Simulation summary

| compound | system | theory | remark | segregation energy from its most stable form, off the lattice sites beside an empty Cu site, in bulk CuAl2 (negative if bound) (most stable site) [eV] |
|---|---|---|---|---|
| S_Cu substitution at the CSL Σ5 (310)[001] symmetric tilt boundary in θ CuAl2 | one solute atom per 0.91 nm² | DFT-r2SCAN | not checked against measurements; the solute relaxes over 1 Å off that site | -0.69 |
| S substituting for Cu at the coincidence interface of Al-terminated θ-CuAl2(001) with N-terminated WC-type TaN(0001) | one solute atom per 1.08 nm², matched at 3:15 surface cells, rotated by 15°, TaN strained by 0.1% and -3.7% | DFT-r2SCAN | not checked against measurements; an idealized interface, with no sites tried inside the TaN; the solute relaxes over 1 Å off that site | -1.72 |